Computed values

Formula; Symmetry; System; Method; Remark; Result
monoclinic hafnia; -; carbon on the oxygen site paired with lutetium on the hafnium site, charge 0, spin 1/2, on the O site with 3 Hf at a mean 2.08 Å, about C1 symmetry, nucleus: O with 1 C at 1.47 Å and 3 Hf at 2.21 to 2.22 Å, 1.47 Å from the atom with the most spin; DD-PBE0 on HSE06 geometries; -; "isotropic ¹⁷O hyperfine coupling a -9.23 MHz; axial ¹⁷O hyperfine coupling b (A∥ = a + 2b) -11.2 MHz; quadrupole coupling eQVzz/h of ¹⁷O -7.38 MHz; net spin on the atom (in its Voronoi cell) 0.068 electrons"
theta-aluminum oxide; -; gallium on the aluminum site paired with an oxygen-site vacancy, charge -1, spin 1/2, on the Al site with 4 O at a mean 1.77 Å and the O site with 3 Al at a mean 1.79 Å, about C1 symmetry, nucleus: O with 3 Al at 1.75 to 1.86 Å, 3.37 Å from the atom with the most spin; PBEsol on HSE06 geometries; -; "isotropic ¹⁷O hyperfine coupling a -41.4 MHz; axial ¹⁷O hyperfine coupling b (A∥ = a + 2b) -2.01 MHz; quadrupole coupling eQVzz/h of ¹⁷O 3.89 MHz; net spin on the atom (in its Voronoi cell) 0.023 electrons"
HfZrO4; Pc; W on Hf's site next to a vacancy of O, polar orthorhombic phase, Hf and Zr in alternate (001) planes, charge -1, spin 1/2, on the O site with 1 Hf and 2 Zr at a mean 2.11 Å, about C1 symmetry, nucleus: O with 2 Zr at 2.02 to 2.19 Å and 1 Hf at 2.11 Å, 3.56 Å from the atom with the most spin; r2SCAN on HSE06 geometries; "this charge is never the stable one; the ground state is unsure; in a test radical the isotropic part was over 25% off the all-electron value"; "isotropic ¹⁷O hyperfine coupling a -5.68 MHz; axial ¹⁷O hyperfine coupling b (A∥ = a + 2b) -1.81 MHz"
monoclinic zirconium dioxide; -; ruthenium on the zirconium site, charge -3, spin 1/2, about C1 symmetry, nucleus: O with 1 Ru at 1.98 Å and 2 Zr at 1.98 to 2.08 Å, 1.98 Å from the atom with the most spin; PBEsol on HSE06 geometries; this charge is never the stable one; "isotropic ¹⁷O hyperfine coupling a -0.76 MHz; axial ¹⁷O hyperfine coupling b (A∥ = a + 2b) -11.0 MHz; quadrupole coupling eQVzz/h of ¹⁷O -2.33 MHz; net spin on the atom (in its Voronoi cell) 0.077 electrons"